Computed values

Formula, Symmetry, System, Functional, Remark, Shortest distance from Nb to the nearest Nb [Å], Shortest distance from Nb to the nearest Al [Å], Shortest distance from Al to the nearest Al [Å]
tetragonal Al3 Nb1, I4/mmm, "anti-site disordering, D022 structure, long-range order parameter 0.00, where 1 is ordered and 0 random", PBEsol, "a cell changed shape, which a film might not allow", 2.71, 2.66, 2.66